Computed values

At the r²SCAN level, ZnTl<sub>2</sub>Se<sub>4</sub> (space group P-42m, No. 111) shows a m<sub>e</sub>* of 0.07 mₑ.
At the GGA-PBEsol level, SbAlO<sub>2</sub>S (space group P4mm, No. 99) shows a direction-averaged hole mass m<sub>h</sub> (harmonic mean) of 0.436 mₑ.